DFT results

[DFT-r2SCAN] L12 TiZn3 (space group Pm-3m): B_0 = 112 GPa
[r2SCAN+rVV10] Cu2ZnSiTe4 (space group I-4): B_0 = 60 GPa
[DFT-r2SCAN] orthorhombic Ir2Si (space group No. 62): B_0 = 303 GPa
[DFT-r2SCAN] double perovskite NaLa2RuO6: B_0 = 116 GPa
[DFT-r2SCAN] orthorhombic HfTa2C3 (space group No. 71): B_0 = 309 GPa
[r2SCAN+U] orthorhombic BaCr2O4 (space group No. 59): B_0 = 129 GPa
[DFT-r2SCAN] cubic Cs2NaAlF6 (space group No. 225): B_0 = 44 GPa
[DFT-r2SCAN] orthorhombic ZrTiSi2 (space group No. 31): B_0 = 151 GPa
[DFT-r2SCAN] RbAlO2 (space group Fd-3m): B_0 = 101 GPa
[DFT-r2SCAN] tetragonal Cs2MgF4 (space group No. 139): B_0 = 38 GPa
[DFT-r2SCAN] orthorhombic FeCoB (space group No. 69): B_0 = 263 GPa
[DFT-r2SCAN] tetragonal Ta5Ge3 (space group No. 140): B_0 = 215 GPa